DFT results

RPBE//rev-vdW-DF2 predicts that the reaction HCHO* → CH2* + O* on Ru(0001) precovered with 5.9 CH3 per nm² (1.02 nm² cell) has an activation energy from the adsorbed reactant of 0.72 eV, an activation energy of the reverse reaction from the separately adsorbed products of 1.62 eV and a ΔETS relative to the clean surface (gas-phase reference for both) of 0.21 eV.
r2SCAN+rVV10//rev-vdW-DF2 gives Rh(CH₂CHCH₂)(CO)₂* dissociation to Rh(CH₂CHCH)(CO)₂* + H* on NH/Rh(111) with 6.0 NH species/nm² (1.01 nm² cell) (remark: the same calculation in rev-vdW-DF2 missed its lab check on clean surfaces' barriers; the layer rearranges into a higher form than its reference, and a lower one may exist; the slab's lower magnetic state isn't used) an activation energy from the adsorbed reactant of 0.92 eV, an Ea,app (from the gas-phase reactant) of -1.94 eV and a ΔETS relative to the clean surface (gas-phase reference for both) of 1.27 eV.
RPBE//rev-vdW-DF2 predicts that the reaction CH2CH* → CH2* + CH* on Mo/Si-terminated tetragonal MoSi2(110) has an activation energy from the adsorbed reactant of 1.00 eV.
optB88-vdW//rev-vdW-DF2 predicts that the bond scission of adsorbed Ni(CH₂CHCH₂)₂ that gives Ni(CH₂CHCH₂)* and CH₂CHCH₂* on the Al-terminated (100) surface of NiAl (remark: the same calculation in rev-vdW-DF2 missed its lab check; the top lies below the separated reactants or products) has an activation energy from the adsorbed reactant of -0.01 eV and an Ea,app (from the gas-phase reactant) of -3.75 eV.